Ca2BiSbO6 (P21/m), 121Sb Mössbauer spectrum / r2SCAN / Sb IS vs. InSb: 7.01 mm/s / antimony nuclear quadrupole coupling e²Qq: -8.58 mm/s / principal component of the electric field gradient at the antimony site: 19.6 ×10²¹ V/m² / (V_xx − V_yy)/V_zz at the Sb site: 0.03